K5RbBr6 (Cm) by r2SCAN => elastic Debye temperature 163.1 K
Mo5Se8Te2, ultrathin sheet by r2SCAN+rVV10 => theoretical widest gap near the Fermi level 1.589 eV, theoretical gap between filled and empty levels 1.589 eV
Sr2MgPd3Ge4 (C222) by r2SCAN+SOC => density of states within about 0.4 eV of the Fermi level 0.455 states/eV per atom
orthorhombic PtSi (Pnma), Nb substituting for Si, 1 in 16 by SOGGA => density of states within about 0.4 eV of the Fermi level 0.307 states/eV per atom
Nb2SC MAX phase (P63/mmc), Se substituting for S, 1 in 8 by r2SCAN => substitution energy 0.79 eV
MgLa2CBi (P4/mmm), neutral Mg vacancy, 40-atom cell, from the pure elements by r2SCAN (remark: doubtful) => formation energy 0.46 eV
CaMg5Se6 (010) (C2/m), 11.7 Å film by HISS+SOC => ionization energy 5.95 eV
Sc5AgSe6S2 (R3m) by SCAN0 => theoretical band gap 3.12 eV